Calculated properties

ωB97X-D3(BJ) gives the reactant complex of the gas-phase oxidative addition Ir(hfac)(CO) + N2H4 → Ir(hfac)(NH2)2(CO) (singlet; hfac: hexafluoroacetylacetonate) a scissile N–N bond distance of 1.46 angstrom, a Mayer index for the N–N bond that undergoes scission of 1.05, an iridium–nitrogen distance of the shorter bond formed during the reaction of 2.06 angstrom, a Mayer bond order of the shorter Ir-N bond formed in the reaction of 0.69, a bond distance d_Ir–N of the longer bond created by the reaction of 3.00 angstrom and a bond order from Mayer analysis of the longer Ir–N bond formed on going from reactants to products of 0.05.
DFT-r2SCAN predicts that the N–N interstitial–interstitial complex in ruthenium aluminide in Pm-3m (CsCl-type, supercell with 108 lattice sites) has a N–N interatomic distance (most energetically favourable geometry identified) of 4.24 angstrom.